Simulation summary

Compound  System  Functional  Remark  Result
Mo(110), with half a layer of O in threefold hollows (2×1)  one impact of a neutral 50 eV Ar atom, incident at 75° from the normal, on a line that passes 1.74 Å from O 1.1 Å above the top and 1.92 Å from O 1.1 Å above the top, slab at 0 K  PBEsol on r2SCAN geometries  not checked against measurements; one trajectory, not a mean  residual energy change ΔE (relaxed slab and departed species at rest minus unperturbed slab and free projectile) 0.34 eV
surface reaction CHCCHCC(ads) → CCCHCC(ads) + H(ads) on Al/Co-terminated CoAl(110) initially covered with 4.4 O adatoms per nm²  lateral cell area: 0.91 nm²  optB88-vdW//rev-vdW-DF2  the same calculation in rev-vdW-DF2 missed its lab check on clean surfaces' barriers; counts from the reactant's rearranged layer  ΔETS relative to the clean surface (gas-phase reference for both) 0.14 eV
adsorbed Ir cluster of 6 atoms on fluorinated alpha-Al2O3 (0001) having 15.3 F/nm² in bridging positions  minimum-energy configuration found, non-reacted with the surface  DFT (PBEsol)  the same calculation in r2SCAN+rVV10 missed its lab check  binding energy per atom relative to isolated adatoms (positive = bound) 4.70 eV; energy required to detach a single atom from the cluster onto the bare surface as an isolated adatom 6.41 eV; E_form per atom (vs. bulk metal) 3.62 eV; average energy per atom needed to remove all atoms of the cluster from the surface to vacuum as free atoms 4.75 eV; fragmentation energy into adsorbed clusters of 4 and 2 atoms 6.43 eV; fragmentation energy into adsorbed clusters of 3 and 3 atoms 7.92 eV
amorphous ternary oxide containing indium and zinc in a mole ratio of 1 to 5  O atom (bonded to 1 In and 3 Zn; to 1 In and 4 Zn without the defect; 3.25 Å from the defect) at an O vacancy holding one H (charge -1; as H on metal; the missing O was bonded to 1 In and 3 Zn; nearest metals Zn at 1.9 Å, Zn at 2.0 Å, Zn at 2.1 Å, In at 2.6 Å and Zn at 3.1 Å)  DFT (r2SCAN)  not checked against measurements; a learned potential made the glass; metals trap two of the electrons, and in HSE06 such forms are almost never as stable as charge +1; without the cell's charged background, about 0.2 eV higher per unit of positive charge; with the core hole its sign may differ  O 1s binding energy shift in the initial-state approximation, relative to the O mean in the pristine film 0.28 eV; ΔEB(O 1s, initial state) with respect to the same site in the defect-free cell -0.04 eV